Calculations on an O atom (neighbours Ga at 1.85 Å (which has 3 O), Zn at 1.91 Å (3 O), Zn at 1.98 Å (4 O); 2.87 Å from the defect) at an O vacancy holding one H (charge 0; as H on metal; the missing O was bonded to 2 Ga and 2 Zn; nearest metals Zn at 1.7 Å, Zn at 2.0 Å, Ga at 2.2 Å, Ga at 2.4 Å and Zn at 3.4 Å) in amorphous form of InGaZnO4 with r2SCAN meta-GGA (remark: a learned potential made the glass; this form is never the stable one in HSE06) yield a net s spin on the atom (in its PAW sphere) of 0.006 electrons and a net p spin on the atom (in its PAW sphere) of 0.057 electrons.